compound	symmetry	case	method	result
ordered SnSe0.5Te0.5	-	nanosheet, biaxially strained in plane by +2%	DFT-PBEsol	EA 3.63 eV
CaAl2P2	P63/mmc	-	r2SCAN+D3(BJ)	volume 21.0 Å³ per atom
PtCu6	R-3	-	hybrid DFT (HSE06)	c33 244.8 GPa; c44 39.96 GPa; Poisson's ratio (Hill) 0.348; longitudinal wave velocity of the polycrystalline aggregate 4.381 km s⁻¹; polycrystalline transverse sound velocity 2.113 km s⁻¹; elastic-constant Debye temperature T_D 304.6 K
AgCdSeF	P4/nmm	-	DFT (LDA)	computed bandgap 0.00 eV
MgCd3S2Se2	Fmm2	-	revPBE0	computed bandgap 2.97 eV
B5P3As2	C2	-	GFN1-xTB (tight binding)	frequency of the lowest Γ-point optical mode (negative values denote imaginary frequencies) 213.4 cm⁻¹
Mg3BN3	P4/mmm	-	DFT (r2SCAN)	computed bandgap 0.63 eV
C8H8N18O8	P-1	biaxially strained by +1% in the (001) plane	r2SCAN+D4	hole conductivity effective mass (directional harmonic mean) 5.159 m0